Simulation summary

compound & symmetry & system & functional & CBM depth below vacuum [eV] & expt. \\
\hline
copper gallium aluminum oxide (Cu$_2$GaAlO$_4$) & P$\bar{3}$m1, no. 164 & (10$\bar{1}$0) slab, film 12.6 angstroms in thickness & DFT-LDA & 4.38 & - \\
wurtzite boron nitride(11$\bar{2}$0) & - & film 6.4 angstroms in thickness & DFT (PBEsol) & 2.99 & BN (cubic, F-43m): electron affinity -0.3 eV \\